Simulation summary

With rev-vdW-DF2, we obtain for SiH3N(CH3)2(ad) → SiH2N(CH3)2(ad) + H(ad) on Ni/Si-terminated NiSi(111) precovered with CO at 8.6 × 10¹⁴ cm⁻² (surface cell area 1.16 nm²) (remark: this method missed its lab check on clean surfaces' barriers; the barrier may be too high, as the path starts above the reactants' lowest state; the surface itself rearranges; the layer rearranges into a higher form than its reference, and a lower one may exist; it binds differently on the clean surface; the clean surface's value is doubtful) a difference in gas-referenced transition-state energy between the covered and clean surfaces (covered − clean) of 1.56 eV.

With PBEsol ΔSCF on r2SCAN+rVV10 geometries, we obtain for a C atom (in C6H17N2Si; bonded to 3 H and Si) of reacted SiMe2(NMe2)2 (split into C6H17N2Si (on N and Si) and H (on N)) on clean (0001) surface of β-Si3N4 (θ = 0.67 nm⁻²) (remark: not checked against measurements; the surface is metastable, as it has a lower form; other products may be lower) a C 1s XPS chemical shift vs. C bonded to 3 H and one Si in gas-phase BDMADMS of 0.39 eV.

With r2SCAN+rVV10, we obtain for the band of the bend of CH bonded to two C and W (mixed with the C-C stretch of CH bonded to two C and W; bend of CH bonded to two C and two W; the 3rd highest in wavenumber of 7 such; one mode per cell) at the reacting site after the step aniline → NHPh* + H* (aniline dissociates at a bond to H) on clean (110) surface of tungsten (cell area 1.1 nm²) (remark: the product may have lower forms) a participation of the named motion in the band of 53 %.

With PBEsol, we obtain for the band of the O-H stretch of OH bonded to Zr (the 3rd highest in wavenumber of 3 such; one mode per cell) at the reacting site before the step Zr-O-H* + Hf(NMe2)4 → Zr-O-Hf(NMe2)3* + HNMe2 (earlier: ZrCl4 binds at O-H and loses Cl as HCl, then H2O replaces the grafted group's Cl with OH, releasing HCl (three times)) on hydroxylated α-cristobalite SiO2(101) (single silanols, 4.9 OH/nm²) (cell area 1.6 nm²) (remark: such values missed their lab check in r2SCAN+rVV10) a harm. freq. of 3705 cm⁻¹.

Calculations on Ni_{Ga} in alpha-GaN (defect conc. 1E20/cm3, q = -1, 2 unpaired e⁻, excl. free-carrier scattering) with HSE06 (partly with r2SCAN force constants) + T-matrix and Boltzmann transport (remark: the same calculation in r2SCAN missed its lab check on dopants that give free carriers; the defect's scattering is probably a little low; leaves out scattering by the defect's spin or reorientation; from a small supercell, whose images affect the defect strongly) yield an in-plane (⊥ c) lattice thermal conductivity at 300 K of 127 W/mK and a κL ∥ c at 300 K of 136 W/mK.

With transition-state theory on r2SCAN+rVV10, we obtain for an isolated F atom on free-standing pristine single-layer 1H-WSe2 (remark: not checked against measurements; the atom probably desorbs more easily than it passes; rough, by a factor of ten or more; no tunnelling) a log10 of the jump frequency in s⁻¹ from the landing site over the through-membrane barrier at 25 °C of -40.5, a log10 of the frequency factor in s⁻¹ for through-sheet crossing from the as-landed state at 25 °C of 11.5, a log10 of the jump frequency in s⁻¹ from the landing site over the through-membrane barrier at 400 °C of -11.5 and a log10 of the frequency factor in s⁻¹ for through-sheet crossing from the as-landed state at 400 °C of 11.6.

Calculations on a Ga atom (bonded to 4 O; 2.43 Å from the defect) at an O vacancy holding two H (charge +2; as one H on metal and a hydroxyl; the missing O was bonded to 1 Ga and 3 Zn; nearest metals Zn at 1.8 Å, Zn at 1.9 Å, Ga at 2.2 Å, Zn at 2.9 Å and Ga at 3.3 Å) in amorphous 1:3:2 indium-gallium-zinc oxide with LAK on r2SCAN geometries (remark: such values missed their lab check; a learned potential made the glass) yield a ⁷¹Ga NMR quadrupolar coupling parameter C_Q of -12.5 MHz.

Calculations on Bi_As at the As core of the 90° Shockley partial dislocation in GaAs (F-43m) (Burgers vector 1/6⟨112⟩, line along ⟨110⟩, glide plane (111), core structure: glide set, with the double-period reconstruction, one defect per 16.0 Å of line) with HSE06 on r2SCAN geometries (remark: not checked against measurements) yield an equilibrium charge state q at the dislocation core for EF = E_VBM + Eg/2 of 0.00 e, a stable q (bulk site, EF − EV = Eg/2) of 0.00 e and a Fermi level above the bulk VBM at which the defect at the core changes between charge states 0 and -3 of 0.96 eV.

Calculations on the N_{O}–Ta_{Hf} pair in baddeleyite-type HfO2 (O site, CN = 4 (Hf), d_avg = 2.20 Å, M = 1 μB (q = -1), 2 μB (q = -2)) with HISS (remark: the pair isn't bound at some charges; such values missed their lab check) yield a vertical excitation energy from the defect level to the CBM, initial charge state -2 of 1.21 eV.

With r2SCAN, we obtain for RuSi (Pm-3m) (in shear on (110) along [001], other stresses relaxed) (remark: past the first instability in r2SCAN) a change in volume when sheared to 14% strain of 1.6 %, a change in volume when sheared to 17.5% strain of 2.4 %, a change in volume when sheared to 21% strain of 3.3 %, a change in volume when sheared to 24.5% strain of 4.3 %, a change in volume when sheared to 28% strain of 5.3 % and a change in volume when sheared to 31.5% strain of 6.4 %.

With r2SCAN-D4//ωB97X-D3(BJ), we obtain for gaseous CoFCl(tmeda) (name: chlorofluoro(tetramethylethylenediamine)cobalt) (remark: not checked against measurements) a first vertical ionization energy of 7.17 eV, an adiabatic ionization energy of 6.90 eV, an EA (adiabatic, anion made up of loosely associated fragments) of 0.42 eV and an anion VDE (anion is a weakly bound complex of fragments) of 2.60 eV.

Calculations on an In atom (with a share of the trapped electrons; neighbours O at 2.12, 2.19 and 2.29 Å; nearest metal Zn at 2.90 Å; 3.8 Å from the defect) at interstitial H (charge -1; as a hydroxyl; nearest metals Zn at 2.3 Å, Zn at 2.5 Å, In at 2.8 Å, Zn at 3.3 Å and In at 3.3 Å) in amorphous indium-zinc oxide (1:1 In:Zn) with r2SCAN (remark: a learned potential made the glass; it may ionize in a larger cell; metals trap two of the electrons, and in HSE06 such forms are almost never as stable as charge +1) yield an increase in s-electron count within the atomic sphere relative to the same atom without the defect of 0.23.

With RPBE on r2SCAN geometries, we obtain for an excess Sb atom in non-crystalline Ru70Ta30 (relaxed from the largest voids, site-averaged) (remark: not checked against measurements; a learned potential made the glass; other atoms move most in some hops) a solution energy at the transition state of the lowest-barrier hop (bulk Sb reference) of 1.95 eV.

Calculations on 4H-SiC (P63mc) with Cd on 2.78% of the C sites (1.3×10²¹ cm⁻³) (periodic array of neutral dopants, site beside 4 Si (hexagonal), at the undoped r2SCAN lattice, site symmetry 3m, no spin-orbit coupling) with HSE06 on r2SCAN geometries (remark: not checked against measurements) yield a calculated undoped host band gap of 3.137 eV.

With TASK, we obtain for a V_N–F complex near the SiO2/polar GaN interface (Ga-face GaN(0001)/SiO2, interface no. 1, 3.9 Å on the GaN side) (remark: one site in one model; the same calculation in HSE06 missed its lab check) a thermodynamic charge transition level ε(+2/0) referenced to the GaN valence band maximum of 2.23 eV.

Calculations on H interstitial in an amorphous Sn-Zn mixed oxide (Sn:Zn = 1:1 by moles of metal) (q = +1, H attached to an O that binds Sn at 2.03 Å and 2.17 Å, with the second-nearest O 1.5 Å from H) with r2SCAN (remark: a learned potential made the glass; this method's wavenumbers just missed their lab check) yield an O-H stretching vibration wavenumber without anharmonic correction of 2647 cm⁻¹, an oxygen–hydrogen bond length of 1.019 Å and a net Bader charge of H of 0.65 e.